RPBE on rescaled r2SCAN geometries predicts that sulfur in an interstitial position in cobalt monosilicide (CoSi) (P213) (under 1 bar each of H2S and H2, if no compound forms) (remark: not checked against measurements; the small cell strains the interstitial, raising its energy) has a log₁₀ solubility of S (S/host atomic ratio) at 100 °C of -92.7, a log₁₀ solubility of S (S/host atomic ratio) at 400 °C of -52.6 and a log₁₀ solubility of S (S/host atomic ratio) at 800 °C of -33.9.
r2SCAN predicts that sulfur in an interstitial position in iridium monosilicide (IrSi) (Pnma) (under 1 bar of S2, if no compound forms) (remark: not checked against measurements) has a log₁₀ solubility of S (S/host atomic ratio) at 100 °C of -36.9, a log₁₀ solubility of S (S/host atomic ratio) at 400 °C of -23.0 and a log₁₀ solubility of S (S/host atomic ratio) at 800 °C of -16.5.
r2SCAN+rVV10 on rescaled r2SCAN geometries predicts that interstitial S in Al (Fm-3m) (under 1 bar of S2, if no compound forms) (remark: not checked against measurements) has a log₁₀ solubility of S (S/host atomic ratio) at 100 °C of -23.2, a log₁₀ solubility of S (S/host atomic ratio) at 400 °C of -15.0 and a log₁₀ solubility of S (S/host atomic ratio) at 800 °C of -11.1.
r2SCAN predicts that interstitial S in Ni3Si (Pm-3m) (under 1 bar of S2, if no compound forms) (remark: not checked against measurements; the small cell strains the interstitial, raising its energy) has a log₁₀ solubility of S (S/host atomic ratio) at 100 °C of -53.8, a log₁₀ solubility of S (S/host atomic ratio) at 400 °C of -31.8 and a log₁₀ solubility of S (S/host atomic ratio) at 800 °C of -21.6.